Calculated properties

| Compound | Symmetry | Method | Result | measured |
|---|---|---|---|---|
| Cr3B2 | P4/mbm | GGA-PBE | density 6.60 g/cm³; cohesive energy 5.41 eV/atom; states at Fermi level 0.79 per eV per atom | Cr3B2 (phase not stated): density 6.1 g/cm³ |
| Mn3Sb2S6 | C2 | r2SCAN+rVV10 | density 3.99 g/cm³; energy above competing phases 48 meV/atom; cohesive energy 3.83 eV/atom | - |
| ordered W0.5Mo1.5B | Fmm2, No. 42 | r²SCAN | density 11.22 g/cm³; energy above competing phases 35 meV/atom; cohesive energy 6.52 eV/atom; states at Fermi level 0.64 per eV per atom | - |
| PtRuP2S2 | P2_1, No. 4 | GGA-PBE | density 7.48 g/cm³; energy above competing phases 5 meV/atom; cohesive energy 4.87 eV/atom | - |